wurtzite aluminum nitride, pair made of a C-on-N substitution and a Sc-on-Al substitution, charge 0, spin 1/2, about C3v symmetry, nucleus: Al with 4 N at 1.88 to 1.89 Å, 4.24 Å from the atom with the most spin, mean of 6 alike / r2SCAN on HSE06 geometries (remark: the isotropic part lacks core polarization) / ²⁷Al Fermi contact coupling A$_{iso}$ 0.70 MHz / axial part b of the aluminum-27 hyperfine interaction (A∥ = A$_{iso}$ + 2b) 0.51 MHz
sapphire (alumina), pair made of a Zr-on-Al substitution and a Zr-on-Al substitution, charge -1, spin 1/2, about Ci symmetry, nucleus: Al with 6 O at 1.82 to 1.99 Å, 3.24 Å from the atom with the most spin, mean of 2 alike / r2SCAN on HSE06 geometries (remark: the isotropic part lacks core polarization) / ²⁷Al Fermi contact coupling A$_{iso}$ 21.2 MHz / axial part b of the aluminum-27 hyperfine interaction (A∥ = A$_{iso}$ + 2b) 0.41 MHz
4H-silicon carbide in P6$_{3}$mc, pair made of an Al-on-Si substitution and a Mg-on-Si substitution, 4H polytype, charge -1, spin 1, on the hexagonal site of Si and the quasi-cubic site of Si, about Cs symmetry, nucleus: Al with 4 C at 1.96 to 1.99 Å, part of the defect, 1.96 Å from the atom with the most spin / PBEsol on HSE06 geometries (remark: the isotropic part lacks core polarization) / ²⁷Al Fermi contact coupling A$_{iso}$ -8.62 MHz / axial part b of the aluminum-27 hyperfine interaction (A∥ = A$_{iso}$ + 2b) 1.40 MHz
ordered Hf$_{0.5}$Zr$_{0.5}$O$_{2}$ in Pc, pair made of an Al-on-Hf substitution and a C-on-O substitution, polar orthorhombic phase, Hf and Zr in alternate (001) planes, charge 0, spin 1/2, on the O site with 2 Hf and 1 Zr at a mean 2.11 Å, about C1 symmetry, nucleus: Al with 3 O at 1.77 to 1.85 Å and 1 C at 1.93 Å, part of the defect, 1.93 Å from the atom with the most spin / r2SCAN on HSE06 geometries (remark: the isotropic part lacks core polarization) / ²⁷Al Fermi contact coupling A$_{iso}$ -52.7 MHz / axial part b of the aluminum-27 hyperfine interaction (A∥ = A$_{iso}$ + 2b) 1.87 MHz
hexagonal boron nitride, pair made of an Al-on-B substitution and N on the B site, at the measured lattice, charge +1, spin 1/2, about C1 symmetry, nucleus: Al with 4 N at 1.74 to 2.04 Å, part of the defect, 2.75 Å from the atom with the most spin / DD-PBE0 on HSE06 geometries (remark: the isotropic part lacks core polarization) / ²⁷Al Fermi contact coupling A$_{iso}$ 11.1 MHz / axial part b of the aluminum-27 hyperfine interaction (A∥ = A$_{iso}$ + 2b) 1.77 MHz
InGaZnO4 in P2/m, Al on Zn's site next to Li on Zn's site, Ga and Zn ordered in rows, charge +1, spin 1/2, about C1 symmetry, nucleus: Al with 5 O at 1.80 to 2.09 Å, part of the defect, 4.14 Å from the atom with the most spin / DD-PBE0 on HSE06 geometries (remark: the isotropic part lacks core polarization) / ²⁷Al Fermi contact coupling A$_{iso}$ -0.55 MHz / axial part b of the aluminum-27 hyperfine interaction (A∥ = A$_{iso}$ + 2b) 0.25 MHz
bixbyite In2O3 in Ia-3, Al on In's site next to Zn on In's site, charge 0, spin 1/2, on the In site with 6 O at a mean 2.18 Å and the In site with 6 O at a mean 2.19 Å, about C1 symmetry, nucleus: Al with 6 O at 1.91 to 2.02 Å, part of the defect, 1.99 Å from the atom with the most spin / HSE06 (remark: a lower, rearranged state exists; the isotropic part lacks core polarization) / ²⁷Al Fermi contact coupling A$_{iso}$ -19.3 MHz / axial part b of the aluminum-27 hyperfine interaction (A∥ = A$_{iso}$ + 2b) 0.88 MHz